Simulation summary

1. orthorhombic Ca3Mn2O7 (space group #36): r2SCAN+U net magnetization 0.00 μB per atom
2. brownmillerite Ca2Cr2O5: r2SCAN+U net magnetization 0.00 μB per atom
3. EuAl2Se4 (space group #66): r2SCAN+rVV10 net magnetization 1.00 μB per atom
4. TlFe2S3 (space group #11): r2SCAN meta-GGA net magnetization 0.00 μB per atom
5. Mg3VO4 (space group #65): r2SCAN+U net magnetization 0.00 μB per atom
6. Mn3GaVSe8 (space group #160): r2SCAN meta-GGA net magnetization 0.00 μB per atom
7. Sr3MnTiO7 (space group #107): r2SCAN+U net magnetization 0.00 μB per atom
8. CeP5 (space group P21/m): r2SCAN meta-GGA net magnetization 0.00 μB per atom